First-principles data

formula	symmetry	case	functional	result
strontium cerium zirconium oxide (Sr2CeZrO6)	P2_1/c, monoclinic	-	r²SCAN	density 5.60 g/cm³; energy above competing phases 23 meV/atom; cohesive energy 6.53 eV/atom
potassium tungsten nitride (KW4N6)	Pmm2, orthorhombic	-	r²SCAN	bulk modulus 153 GPa
In3CdMgCu3Si4S16	P-4, tetragonal	-	r²SCAN	volume 22.3 Å³/atom
Al2BeSiO6	Pnma, orthorhombic	-	r²SCAN	volume 8.0 Å³/atom
Li2ZnFe2As2O8H2	C2/m, monoclinic	-	r²SCAN+U	formation energy -1.50 eV/atom
calcium lead tungsten oxide (CaPb3W4O16)	P-4, tetragonal	-	r²SCAN	net magnetic moment 0.00 μB/atom
GaTeI	P2_1/c, monoclinic	-	r²SCAN	bulk modulus 12 GPa
Cs2CoF6	Fm-3m	-	r²SCAN+U	bulk modulus 19 GPa
yttrium gallium hafnium nitride (Y2GaHf3N3)	Cmcm, orthorhombic	(011) surface plane	r²SCAN	work function 3.22 eV
barium hafnium oxide (Ba3HfO5)	P3_121, trigonal	-	HSE	net magnetic moment 0.00 μB/atom
copper rhenium chloride (Cu2ReCl6)	C2/c, monoclinic	-	r²SCAN	density 4.36 g/cm³; energy above competing phases 34 meV/atom; cohesive energy 3.32 eV/atom
lead zinc sulfide (PbZn11S12)	C2, monoclinic	-	r²SCAN+rVV10	net magnetic moment 0.00 μB/atom
KLiO	P4/nmm	-	HSE	calculated band gap 5.04 eV
CoMn3MoN5	P63mc	compare: mixture	DFT-LDA	calculated band gap in LDA 0.00 eV
In2Ti8N9	R-3m	-	r²SCAN	formation energy -1.63 eV/atom
potassium mercury thallium telluride (K7Hg4TlTe4)	P-43m, cubic	-	HSE	calculated band gap 1.59 eV